Ag3Ga2Al6 (space group R-3m), neutral N in an interstitial position, 44-atom cell, chemical potentials of the pure elements
functional: r2SCAN+SOC
remark: doubtful: it includes the strain energy of another functional's geometry
formation energy E_f: -1.46 eV